r²SCAN run on Cu₃Nb(PO₄)₄ (Pm, no. 6) finished: average net Bader charge per Cu atom = 1.42 e, average net Bader charge per Nb atom = 2.92 e, average net Bader charge per P atom = 3.86 e, average net Bader charge per O atom = -1.41 e
r2SCAN+U run on Cs₂LiVF₆ (C2/m, no. 12) finished: average net Bader charge per Cs atom = 0.93 e, average net Bader charge per Li atom = 0.91 e, average net Bader charge per V atom = 2.07 e, average net Bader charge per F atom = -0.81 e
r²SCAN run on La₁₁Ni₄Sn₆ (C2/m, no. 12) finished: average net Bader charge per La atom = 1.25 e, average net Bader charge per Ni atom = -0.96 e, average net Bader charge per Sn atom = -1.66 e
r²SCAN run on CrCoSi (Pnma, no. 62) finished: average net Bader charge per Cr atom = 0.86 e, average net Bader charge per Co atom = -0.76 e, average net Bader charge per Si atom = -0.10 e
r2SCAN+rVV10 run on C17H14ClNO2 (P-1) finished: average net Bader charge per C atom = 0.11 e, average net Bader charge per H atom = 0.07 e, average net Bader charge per O atom = -0.95 e, average net Bader charge per N atom = -0.64 e, average net Bader charge per Cl atom = -0.26 e
r²SCAN run on Ti₆FeCo₅ (Cmmm, no. 65) finished: average net Bader charge per Ti atom = 1.31 e, average net Bader charge per Fe atom = -1.31 e, average net Bader charge per Co atom = -1.31 e
r²SCAN run on Hf₂ZrPtAu₂Al₃ (Amm2, no. 38) finished: average net Bader charge per Hf atom = 1.75 e, average net Bader charge per Zr atom = 1.69 e, average net Bader charge per Pt atom = -3.92 e, average net Bader charge per Au atom = -3.06 e, average net Bader charge per Al atom = 1.62 e
r²SCAN run on LiCaMgSiN₃ (C2/m, no. 12) finished: average net Bader charge per Li atom = 0.88 e, average net Bader charge per Ca atom = 1.48 e, average net Bader charge per Mg atom = 1.69 e, average net Bader charge per Si atom = 3.13 e, average net Bader charge per N atom = -2.39 e
r²SCAN run on V15Rh (Pm-3m) finished: average net Bader charge per V atom = 0.12 e, average net Bader charge per Rh atom = -1.84 e
r²SCAN run on Sc₃ZnGa₃ (C2/m, no. 12) finished: average net Bader charge per Sc atom = 1.50 e, average net Bader charge per Zn atom = -0.60 e, average net Bader charge per Ga atom = -1.30 e
r2SCAN+rVV10 run on Rb3MgHg2Cl9 (P-3m1) finished: average net Bader charge per Rb atom = 0.89 e, average net Bader charge per Mg atom = 1.74 e, average net Bader charge per Hg atom = 0.98 e, average net Bader charge per Cl atom = -0.71 e
r2SCAN+rVV10 run on CsRb₂YBr₆ (P2₁/c, no. 14) finished: average net Bader charge per Cs atom = 0.85 e, average net Bader charge per Rb atom = 0.86 e, average net Bader charge per Y atom = 2.10 e, average net Bader charge per Br atom = -0.78 e
r²SCAN run on CaPd₂Ga₂ (P4/nmm, no. 129) finished: average net Bader charge per Ca atom = 1.44 e, average net Bader charge per Pd atom = -0.91 e, average net Bader charge per Ga atom = 0.20 e
r²SCAN run on Sr₂GaTiS₅ (Cmc2₁, no. 36) finished: average net Bader charge per Sr atom = 1.55 e, average net Bader charge per Ga atom = 1.30 e, average net Bader charge per Ti atom = 1.70 e, average net Bader charge per S atom = -1.22 e
r²SCAN run on Sc3Pd12Cu (P4/mmm) finished: average net Bader charge per Sc atom = 1.66 e, average net Bader charge per Pd atom = -0.44 e, average net Bader charge per Cu atom = 0.30 e
r²SCAN run on NbRu₃ (I4/mmm, no. 139) finished: average net Bader charge per Nb atom = 1.29 e, average net Bader charge per Ru atom = -0.43 e
r2SCAN+U run on Mg₂FeAsO₆ (R3, no. 146) finished: average net Bader charge per Mg atom = 1.76 e, average net Bader charge per Fe atom = 1.93 e, average net Bader charge per As atom = 2.85 e, average net Bader charge per O atom = -1.38 e
r²SCAN run on Zn2Ti2SnO7 (Cmcm) finished: average net Bader charge per Zn atom = 1.34 e, average net Bader charge per Ti atom = 2.22 e, average net Bader charge per Sn atom = 1.52 e, average net Bader charge per O atom = -1.24 e
r2SCAN+rVV10 run on Li2Cu2UTe4 (C2/m) finished: average net Bader charge per Li atom = 0.90 e, average net Bader charge per Cu atom = 0.08 e, average net Bader charge per U atom = 1.69 e, average net Bader charge per Te atom = -0.91 e
r²SCAN run on Sr₂PtAg₃Sn₄ (P4̄m2, no. 115) finished: average net Bader charge per Sr atom = 1.44 e, average net Bader charge per Pt atom = -1.19 e, average net Bader charge per Ag atom = -0.56 e, average net Bader charge per Sn atom = 0.00 e
r²SCAN run on V₃Ge (P4/mmm, no. 123) finished: average net Bader charge per V atom = 0.43 e, average net Bader charge per Ge atom = -1.29 e
r²SCAN run on Zr₄Ti₂C₃Sb₃ (C2/c, no. 15) finished: average net Bader charge per Zr atom = 1.64 e, average net Bader charge per Ti atom = 1.51 e, average net Bader charge per C atom = -2.17 e, average net Bader charge per Sb atom = -1.03 e
r²SCAN run on Ti₅Pd₃ (P4/mmm, no. 123) finished: average net Bader charge per Pd atom = -1.30 e
r2SCAN+rVV10 run on C₁₄H₇F₄NO (P1̄, no. 2) finished: average net Bader charge per C atom = 0.33 e, average net Bader charge per H atom = 0.07 e, average net Bader charge per O atom = -1.15 e, average net Bader charge per N atom = -1.26 e, average net Bader charge per F atom = -0.67 e